{"compound": "Ni9Pt2Mn", "space_group": "P4/mmm, No. 123", "method": "GGA-PBEsol", "remark": "doubtful: it includes the strain energy of another functional's geometry", "formation energy [eV/atom]": -0.05}
{"compound": "SrMn4As6", "space_group": "P-1, No. 2", "method": "GGA-PBE", "formation energy [eV/atom]": -0.15}
{"compound": "Pb3Si5", "space_group": "R3m, No. 160", "method": "PET-OMAD-S (machine-learned potential)", "formation energy [eV/atom]": 0.37}
{"compound": "AgCd2InS4", "space_group": "Pmn21, No. 31", "method": "TPSS", "remark": "doubtful: it includes the strain energy of another functional's geometry", "formation energy [eV/atom]": -0.49}